PET-OMat-S (machine-learned potential) run on Zr₂Ti₂CrN₅ (space group Immm, no. 71), uniaxial strain ∥ [100]: +4.5%, transverse dimensions constant finished: E_strain = 25.88 meV atom⁻¹, uniaxial tensile stress (negative in compression) = 16.58 GPa
MACE-MPA-0 (machine-learned potential) run on ordered Ta₀.₇₅Nb₀.₂₅NO (space group Cm, no. 8), +3% biaxial strain parallel to (001) finished: E_strain = 28.11 meV atom⁻¹, avg. in-plane stress (+ = tension) = 10.54 GPa
GFN1-xTB (tight binding) run on Al₃P₂As (space group Imm2, no. 44), -0.75% uniaxial deformation along [001] finished: E_strain = 0.231 meV atom⁻¹, uniaxial tensile stress (negative in compression) = -0.459 GPa
SevenNet-0 (machine-learned potential) run on CoPtNi₂Si₄ (space group Pm, no. 6), -1.2% biaxial strain parallel to (001) finished: E_strain = 2.282 meV atom⁻¹, avg. in-plane stress (+ = tension) = -2.387 GPa
DFT-PBE run on InGaO₃ (space group Cm, no. 8), +1.5% biaxial strain parallel to (100) finished: E_strain = 2.827 meV atom⁻¹, avg. in-plane stress (+ = tension) = 2.398 GPa
DFT-PBE run on MoSiC₂ (space group P6₃mc, no. 186), +2% biaxial strain parallel to (0001) finished: E_strain = 12.38 meV atom⁻¹, avg. in-plane stress (+ = tension) = 8.268 GPa
SevenNet-0 (machine-learned potential) run on ordered Hf₀.₅Zr₀.₂₅Ti₀.₂₅N (space group C2/m, no. 12), +4.5% shear, axes [001] and [010] finished: E_strain = 7.974 meV atom⁻¹, σ_shear = 5.018 GPa
DFT-PBEsol run on GaBO₂S (space group Ima2, no. 46), +2.4% shear, axes [010] and [001] finished: E_strain = 0.395 meV atom⁻¹, σ_shear = 0.374 GPa
PET-OMat-S (machine-learned potential) run on ScRh₆C₂S₂ (space group Pm, no. 6), +1% biaxial strain parallel to (100) finished: E_strain = 1.284 meV atom⁻¹, avg. in-plane stress (+ = tension) = 1.489 GPa
PBE+D4 run on InGaN2 (space group P-4m2), +3% uniaxial strain along [110] finished: E_strain = 4.273 meV atom⁻¹, uniaxial tensile stress (negative in compression) = 3.651 GPa
PET-OMAD-S (machine-learned potential) run on In₂GaP₃ (space group Imm2, no. 44), uniaxial strain ∥ [010]: +1.6%, transverse dimensions constant finished: E_strain = 2.257 meV atom⁻¹, uniaxial tensile stress (negative in compression) = 1.885 GPa
DFT (LDA) run on potassium yttrium tetrafluoride (space group R3̄m, no. 166), +4.5% shear, axes [0001] and [11̄00] finished: E_strain = 2.920 meV atom⁻¹, σ_shear = 1.438 GPa
MACE-MPA-0+D3(BJ) (machine-learned potential) run on fergusonite YNbO4 (space group C2/c), -2.4% uniaxial strain along [100], other dimensions held finished: E_strain = 5.781 meV atom⁻¹, uniaxial tensile stress (negative in compression) = -6.366 GPa
MACE-MPA-0 (machine-learned potential) run on Fe₂CoPdNi₄ (space group C2/m, no. 12), -0.75% uniaxial deformation along [010] finished: E_strain = 0.326 meV atom⁻¹, uniaxial tensile stress (negative in compression) = -1.168 GPa
PET-OMat-S (machine-learned potential) run on Cs₂RbInF₆ (space group Fm3̄m, no. 225), -3% uniaxial deformation along [111] finished: E_strain = 1.323 meV atom⁻¹, uniaxial tensile stress (negative in compression) = -0.670 GPa
DFT (r2SCAN) run on ordered W₀.₅Mo₀.₅N (space group Imm2, no. 44), +0.5% uniaxial deformation along [100] finished: E_strain = 0.410 meV atom⁻¹, uniaxial tensile stress (negative in compression) = 2.585 GPa
GFN1-xTB (tight binding) run on Ga3AlO6 (space group Cm), -3.6% uniaxial strain along [010], other dimensions held finished: E_strain = 10.50 meV atom⁻¹, uniaxial tensile stress (negative in compression) = -8.709 GPa
DFT (r2SCAN) run on ordered CuIn₀.₅Ga₀.₅O₂ (space group C2/m, no. 12), +1% uniaxial deformation along [001] finished: E_strain = 0.685 meV atom⁻¹, uniaxial tensile stress (negative in compression) = 1.794 GPa
MACE-MPA-0 (machine-learned potential) run on Na2TaBiO6 (space group P4/mmm), +2% uniaxial strain along [100] finished: E_strain = 4.705 meV atom⁻¹, uniaxial tensile stress (negative in compression) = 5.332 GPa
DFT-PBE run on Cs2HfI6 (space group Fm-3m), +2% biaxial strain in the (110) plane finished: E_strain = 1.547 meV atom⁻¹, avg. in-plane stress (+ = tension) = 0.249 GPa
r²SCAN+D3(BJ) run on bismuthinite (Bi2S3) (space group Pnma), +2.4% biaxial strain in the (001) plane, other dimensions held finished: E_strain = 7.195 meV atom⁻¹, avg. in-plane stress (+ = tension) = 1.854 GPa
DFT-PBEsol run on GeSiSb₂O (space group Cc, no. 9), +2% uniaxial deformation along [001] finished: E_strain = 1.174 meV atom⁻¹, uniaxial tensile stress (negative in compression) = 0.870 GPa
DFT-PBE run on yttrium oxyorthogermanate (space group C2/c, no. 15), +0.8% biaxial strain parallel to (001) finished: E_strain = 1.019 meV atom⁻¹, avg. in-plane stress (+ = tension) = 1.550 GPa
MACE-MPA-0 (machine-learned potential) run on ordered ZnS₀.₂₅Se₀.₅Te₀.₂₅ (space group Pmm2, no. 25), -1% uniaxial deformation along [100] finished: E_strain = 0.486 meV atom⁻¹, uniaxial tensile stress (negative in compression) = -0.654 GPa
rigid-ion Morse (force field) run on SnSiO4 (space group Cmmm), +5.4% shear strain between [100] and [001] finished: E_strain = 23.40 meV atom⁻¹, σ_shear = 13.75 GPa
r²SCAN+rVV10 run on BaMg₂Bi₂ (space group P3̄m1, no. 164), +3% biaxial strain parallel to (0001) finished: E_strain = 13.79 meV atom⁻¹, avg. in-plane stress (+ = tension) = 2.057 GPa
PET-OMAD-S (machine-learned potential) run on ordered Hf₀.₂₅Zr₀.₇₅O₂ (space group Amm2, no. 38), +0.5% uniaxial deformation along [100] finished: E_strain = 0.200 meV atom⁻¹, uniaxial tensile stress (negative in compression) = 1.182 GPa
PET-MAD-S 1.6+D3(BJ) (machine-learned potential) run on hydrogen (space group I4/mmm, no. 139), -2.4% uniaxial deformation along [001] finished: E_strain = 0.025 meV atom⁻¹, uniaxial tensile stress (negative in compression) = -0.044 GPa
DFT-PBE run on ordered Ge₀.₂₅Si₀.₇₅ (space group R3m, no. 160), -1% biaxial strain parallel to (0001) finished: E_strain = 2.671 meV atom⁻¹, avg. in-plane stress (+ = tension) = -2.054 GPa
PBE+D3(BJ) run on cadmium dichloride (space group R3̄m, no. 166), -1% biaxial strain parallel to (0001) finished: E_strain = 1.292 meV atom⁻¹, avg. in-plane stress (+ = tension) = -0.664 GPa
MACE-MPA-0 (machine-learned potential) run on Ni3Ag2CuSn2 (space group Pmm2), +3% biaxial strain in the (001) plane, other dimensions held (remark: doubtful: it relaxed to a cell whose proportions differ from the given one's by over 8%) finished: E_strain = 16.03 meV atom⁻¹, avg. in-plane stress (+ = tension) = 5.158 GPa
DFT-PBE run on CuInPI (space group I2₁2₁2₁, no. 24), +3% shear, axes [010] and [001] finished: E_strain = 1.122 meV atom⁻¹, σ_shear = 0.426 GPa